PET-OMat-S (machine-learned potential) run on tetragonal Ti4VC4 in I4/m finished: Hill shear modulus = 140.4 GPa, Young's modulus (Voigt–Reuss–Hill average) = 341.8 GPa, c11 = 393.6 GPa, c12 = 95.69 GPa, c13 = 100.5 GPa, c33 = 433.5 GPa
WC run on tetragonal ordered Cs0.5Rb0.5HBr2 in I422 finished: Hill shear modulus = 5.59 GPa, Young's modulus (Voigt–Reuss–Hill average) = 14.38 GPa, c11 = 18.50 GPa, c12 = 10.65 GPa, c13 = 6.99 GPa
PET-OMat-S (machine-learned potential) run on hexagonal Y3IrNi2Al3 in P-62m finished: Hill shear modulus = 23.33 GPa, Young's modulus (Voigt–Reuss–Hill average) = 64.70 GPa, c11 = 126.8 GPa, c12 = 67.80 GPa, c13 = 91.69 GPa, c33 = 100.3 GPa
MACE-MPA-0 (machine-learned potential) run on orthorhombic CaMg2Se3 in Immm finished: Hill shear modulus = 35.41 GPa, Young's modulus (Voigt–Reuss–Hill average) = 87.63 GPa, polycrystalline Poisson's ratio ν (Hill average) = 0.237, speed of sound (longitudinal, polycrystalline) = 5.104 km/s, polycrystalline transverse sound velocity = 2.995 km/s, elastic Debye temperature θD = 348.4 K
PET-OMAD-S (machine-learned potential) run on tetragonal WPt in P4/nmm finished: Hill shear modulus = 78.35 GPa, Young's modulus (Voigt–Reuss–Hill average) = 215.0 GPa, c11 = 462.9 GPa, c12 = 174.2 GPa, c13 = 206.0 GPa, c33 = 426.1 GPa
EAM (force field) run on CoNi3Al8 in Pm-3m finished: Hill shear modulus = 33.76 GPa, Young's modulus (Voigt–Reuss–Hill average) = 91.59 GPa, maximum phonon frequency at Γ (simulation cell) = 357.4 1/cm, ΔE_mix vs. Fm-3m CoAl2 and Fm-3m NiAl2 = 2.463 meV/atom, polycrystalline Poisson's ratio ν (Hill average) = 0.356, speed of sound (longitudinal, polycrystalline) = 6.013 km/s
PET-OMAD-S (machine-learned potential) run on cubic ordered Mg0.75Cd0.25PtIn in P-43m finished: Hill shear modulus = 20.90 GPa, Young's modulus (Voigt–Reuss–Hill average) = 58.16 GPa, maximum phonon frequency at Γ (simulation cell) = 237.6 1/cm, ΔE_mix vs. F-43m MgPtIn and F-43m CdPtIn = -2.607 meV/atom, polycrystalline Poisson's ratio ν (Hill average) = 0.391, speed of sound (longitudinal, polycrystalline) = 3.530 km/s
PBEsol+D3(BJ)-ATM run on tetragonal ordered Cs2Te0.5Se0.5 in P4/mmm finished: Hill shear modulus = 4.58 GPa, Young's modulus (Voigt–Reuss–Hill average) = 12.41 GPa, c11 = 19.96 GPa, c12 = 11.61 GPa, c13 = 10.75 GPa
PBEsol run on monoclinic SnHfSi2O7 in C2 finished: Hill shear modulus = 62.45 GPa, Young's modulus (Voigt–Reuss–Hill average) = 160.1 GPa, maximum phonon frequency at Γ (simulation cell) = 991.2 1/cm, polycrystalline Poisson's ratio ν (Hill average) = 0.282, speed of sound (longitudinal, polycrystalline) = 6.092 km/s, polycrystalline transverse sound velocity = 3.356 km/s
PET-OMat-S (machine-learned potential) run on Li2RbPSeS3 in Cm finished: Hill shear modulus = 12.98 GPa, Young's modulus (Voigt–Reuss–Hill average) = 33.39 GPa, maximum phonon frequency at Γ (simulation cell) = 518.3 1/cm, ΔE_mix vs. I-42m Li2RbPS4 and I-42m Li2RbPSe4 = 2.646 meV/atom, polycrystalline Poisson's ratio ν (Hill average) = 0.286, speed of sound (longitudinal, polycrystalline) = 4.040 km/s
PBEsol run on rhombohedral Y3Tl3ZrTe8 in R-3m finished: Hill shear modulus = 20.25 GPa, Young's modulus (Voigt–Reuss–Hill average) = 49.80 GPa, c11 = 59.11 GPa, c12 = 15.19 GPa, c13 = 19.63 GPa, c33 = 49.41 GPa
PET-OMat-S (machine-learned potential) run on MgZrRuAg in P4mm finished: Hill shear modulus = 32.69 GPa, Young's modulus (Voigt–Reuss–Hill average) = 87.41 GPa, c11 = 149.1 GPa, c12 = 61.49 GPa, c13 = 81.45 GPa, c33 = 87.47 GPa
HSE06 run on Sc2TiS4 in Cmmm finished: Hill shear modulus = 55.26 GPa, Young's modulus (Voigt–Reuss–Hill average) = 135.4 GPa, polycrystalline Poisson's ratio ν (Hill average) = 0.225, speed of sound (longitudinal, polycrystalline) = 6.841 km/s, polycrystalline transverse sound velocity = 4.074 km/s, elastic Debye temperature θD = 503.6 K
PET-OMAD-S (machine-learned potential) run on orthorhombic KAg2 in Imma finished: Hill shear modulus = 11.38 GPa, Young's modulus (Voigt–Reuss–Hill average) = 30.47 GPa, polycrystalline Poisson's ratio ν (Hill average) = 0.339, speed of sound (longitudinal, polycrystalline) = 2.910 km/s, polycrystalline transverse sound velocity = 1.438 km/s, elastic Debye temperature θD = 163.0 K
PET-OMat-S (machine-learned potential) run on In7N2P4As in R3m finished: Hill shear modulus = 29.57 GPa, Young's modulus (Voigt–Reuss–Hill average) = 76.83 GPa, c11 = 104.8 GPa, c12 = 41.56 GPa, c13 = 37.90 GPa, c33 = 131.1 GPa
SevenNet-l3i5 (machine-learned potential) run on orthorhombic Ru2CdAl3 in Cmmm (remark: doubtful: the cell is unstable against strain in DFT) finished: Hill shear modulus = 27.29 GPa, Young's modulus (Voigt–Reuss–Hill average) = 77.16 GPa, polycrystalline Poisson's ratio ν (Hill average) = 0.414, speed of sound (longitudinal, polycrystalline) = 5.000 km/s, polycrystalline transverse sound velocity = 1.917 km/s, elastic Debye temperature θD = 264.0 K